{"compound": "F diffusion along the Σ9 (221)[1-10] symmetric tilt grain boundary in bcc W", "method": "PBEsol", "remark": "the same calculation in r2SCAN missed its lab check; may depend on the cell's width", "energy of the F–vacancy pair on the W lattice sites above the F ground-state configuration there [eV]": 0.59, "excess energy of F on an interstitial site over the most favorable F configuration there [eV]": 0.29}